Q: What does DFT (r2SCAN) give for an O atom (neighbours Ga at 1.87 Å (which has 4 O), Zn at 2.12 Å (5 O), In at 2.19 Å (5 O), In at 2.33 Å (5 O); 2.49 Å from the defect) at interstitial H (charge -1; as H on metal; nearest metals In at 1.9 Å, In at 2.0 Å, Ga at 2.7 Å, Ga at 2.8 Å and Zn at 3.0 Å) in amorphous InGaZnO₄ cooled from the melt at 3 K/ps (remark: such values missed their lab check; a learned potential made the glass; usually not the lowest form at this charge; the sign means little, as η is near 1)?
A: The ¹⁷O quadrupole coupling C_Q (eQV_zz/h) is 3.27 MHz and the EFG asymmetry parameter η is 0.94.